At the optB86b-vdW level, trigonal PtTeSe (#156) shows an atomic volume of 22.6 Å³/atom. According to r2SCAN+rVV10, CsCoCl4 (P-1) has an E_f of -1.44 eV atom⁻¹. According to r2SCAN+rVV10, RaAg2SnTe4 (I222) has an E_f of -0.61 eV atom⁻¹. According to r2SCAN+rVV10, hexagonal CsZnAs (#194) has an E_f of -0.57 eV atom⁻¹.